DFT results

| Formula | Symmetry | Theory | Volume [Å³ per atom] |
|---|---|---|---|
| VWIrAu intermetallic | Pmmm | r²SCAN+rVV10 | 14.7 |
| Cs2TeBr4I2 | I4/mmm | PET-OMat-S (machine-learned potential) | 43.9 |